DFT results

Calculations on hexagonal Ga₃MoTi₅ [P6₃/mcm, no. 193] with r²SCAN yield a mean Ti Bader volume of 12.2 Å^3, a mean Mo Bader volume of 18.7 Å^3 and a mean Ga Bader volume of 20.7 Å^3. With r²SCAN, we obtain for rhombohedral Mg₂Pd₂Sn₂Sr [R3̄m, no. 166] a mean Sr Bader volume of 21.5 Å^3, a mean Mg Bader volume of 6.3 Å^3, a mean Pd Bader volume of 27.8 Å^3 and a mean Sn Bader volume of 35.2 Å^3.